Simulation summary

MEAM (force field) gives FePt5 in P4/mmm a cell volume per atom of 14.5 Å3/atom.
optB88-vdW gives Au substituting for Pt in BaPtCu in P-6m2 (1 in 8) (remark: doubtful: it includes the strain energy of another functional's geometry) a substitutional energy of 0.01 eV.